Computed values

Within ωB97X-D3(BJ), the product complex of the gas-phase abstraction MoHCp(CO)3 + O → MoCp(CO)3 + OH (spin triplet) is found to have a Mo–H distance (bond broken in the reaction) of 2.60 Å, a Mayer bond order (MBO) of the Mo–H bond cleaved during the reaction of 0.04, an O–H separation for the bond created by the reaction of 0.96 Å and a Mayer bond order of the new O–H bond made by the reaction of 0.96.
the reactant complex of the gas-phase protolysis MoH2Cp2 + HBr → MoHCp2Br + H2 (spin singlet) was studied in ωB97X-D3(BJ), where its Mo–H distance (bond broken in the reaction) equals 1.68 Å, its Mayer bond order (MBO) of the Mo–H bond cleaved during the reaction equals 0.81, its H–Br distance (bond broken in the reaction) equals 1.47 Å, its Mayer bond order (MBO) of the H–Br bond cleaved during the reaction equals 0.86, its Mo–Br separation for the bond created by the reaction equals 4.02 Å and its Mayer bond order of the new Mo–Br bond made by the reaction equals 0.05.